## tetragonal LuInSn2 (P4/nmm), applied [110]–[001] shear of +3%
r2SCAN-L results
density of states within about 0.2 eV of the Fermi level: 0.449 states/eV per atom